First-principles data

## Rh3BaO6 (space group Cmcm)
DFT-r2SCAN results
ρ: 6.09 g/cm³
E_compound − E_competing phases: 1 meV per atom
atomization energy per atom: 4.96 eV per atom
N(EF): 0.34 per eV per atom

## Hf9Al2Hg2N6 (space group P-3m1)
DFT-r2SCAN results
ρ: 12.66 g/cm³
E_compound − E_competing phases: 33 meV per atom
atomization energy per atom: 6.26 eV per atom
N(EF): 0.25 per eV per atom

## Li3SiTe3 (space group C2/m)
r²SCAN+rVV10 results
ρ: 3.96 g/cm³
atomization energy per atom: 3.20 eV per atom

## MgPr11SrBr35 (space group Pm)
r²SCAN+rVV10 results
ρ: 5.09 g/cm³
E_compound − E_competing phases: 38 meV per atom